Calculated properties

With DD-PBE0 on HSE06 geometries, we obtain for a Hg(Ga) center in α-gallium nitride (charge +1, spin 1, about Cs symmetry, nucleus: Ga with 4 N at 1.93 to 1.96 Å, 3.92 Å from the atom with the most spin, mean of 2 alike) (remark: the isotropic part lacks core polarization) a ⁶⁹Ga isotropic hyperfine coupling of -18.0 MHz and a ⁶⁹Ga anisotropic hyperfine parameter b (A∥ = a + 2b) of 1.22 MHz.